According to r2SCAN, Hf₃Ni₇Si₄ (C2/m) has a states at the Fermi level of 0.62 per eV per atom.
According to r2SCAN, VNiZn (I4mm) has a states at the Fermi level of 0.73 per eV per atom.
According to r2SCAN, SrMg₂Pt (Cmcm) has a states at the Fermi level of 0.54 per eV per atom.
At the r2SCAN level, Pd₄Cu₄Ag (P-1) shows a states at the Fermi level of 0.31 per eV per atom.
According to r2SCAN, Ga₇Sn (Fm-3m) has a states at the Fermi level of 0.40 per eV per atom.
According to r2SCAN, TiCu4Zn3 (P4/mmm) has a states at the Fermi level of 0.39 per eV per atom.
At the r2SCAN level, BaMg₂Zn₆ (Immm) shows a states at the Fermi level of 0.42 per eV per atom.
At the r2SCAN level, LiLa₂PtO₆ (P2₁/c) shows a states at the Fermi level of 0.35 per eV per atom.
According to r2SCAN, Ni4FeS4 (I-42m) has a states at the Fermi level of 0.60 per eV per atom.
At the r2SCAN level, CsSr(CO₃)₂ (C2/c) shows a states at the Fermi level of 0.45 per eV per atom.
According to r2SCAN, Ti3Pt2Zn (Pmma) has a states at the Fermi level of 0.40 per eV per atom.
At the r2SCAN level, Y₂Ni₅B₄ (C2/m) shows a states at the Fermi level of 0.45 per eV per atom.